First-principles data

r2SCAN+rVV10 run on atomic Cl adsorbed on β-Si3N4(0001) with 6.0 Cl and 6.0 NH per nm², coverage 0.67 per nm² finished: shortest interfacial Cl–Cl bond (adsorbate–surface) = 2.61 Å, length of the shortest N-H···Cl H-bond, measured from the surface H atom to the acceptor = 2.38 Å